Simulation summary

When cadmium arsenate in P2_1/c, monoclinic is calculated with the Bethe-Salpeter equation for an X-ray absorption spectrum (on r2SCAN's bands) (remark: at one of O's 8 sites), the cross-section at the first peak of the O K edge by the Bethe-Salpeter equation is 1.53 Mb.
We ran the Bethe-Salpeter equation for an X-ray absorption spectrum (on r2SCAN's bands) on La2Bi4O9 in C2 (remark: at one of O's 5 sites) and found that its cross-section at the first peak of the O K edge by the Bethe-Salpeter equation is 1.71 Mb.
We ran the Bethe-Salpeter equation for an X-ray absorption spectrum (on r2SCAN's bands) on bismuth orthoborate in P2_1/c, monoclinic (remark: at one of O's 3 sites) and found that its cross-section at the first peak of the O K edge by the Bethe-Salpeter equation is 1.94 Mb.
When WY6O12 in R-3, rhombohedral is calculated with the Bethe-Salpeter equation for an X-ray absorption spectrum (on r2SCAN's bands) (remark: at one of O's 2 sites), the cross-section at the first peak of the O K edge by the Bethe-Salpeter equation is 1.90 Mb.
When kyawthuite (bismuth antimonate) is calculated with the Bethe-Salpeter equation for an X-ray absorption spectrum (on r2SCAN's bands), the cross-section at the first peak of the O K edge by the Bethe-Salpeter equation is 2.17 Mb.
We ran the Bethe-Salpeter equation for an X-ray absorption spectrum (on r2SCAN's bands) on ilmenite-type VCuO3 in R-3, rhombohedral and found that its cross-section at the first peak of the O K edge by the Bethe-Salpeter equation is 2.15 Mb.
We ran the Bethe-Salpeter equation for an X-ray absorption spectrum (on r2SCAN's bands) on TaLi5O5 in C2/m, monoclinic and found that its cross-section at the first peak of the O K edge by the Bethe-Salpeter equation is 1.51 Mb.
When 1:2 ordered perovskite barium zinc tantalate is calculated with the Bethe-Salpeter equation for an X-ray absorption spectrum (on r2SCAN's bands), the cross-section at the first peak of the O K edge by the Bethe-Salpeter equation is 1.81 Mb.
We ran the Bethe-Salpeter equation for an X-ray absorption spectrum (on r2SCAN's bands) on ThTa2O7 in Imma (remark: at one of O's 4 sites) and found that its cross-section at the first peak of the O K edge by the Bethe-Salpeter equation is 1.83 Mb.
When potassium aurate in Pmmm, orthorhombic is calculated with the Bethe-Salpeter equation for an X-ray absorption spectrum (on r2SCAN's bands), the cross-section at the first peak of the O K edge by the Bethe-Salpeter equation is 3.32 Mb.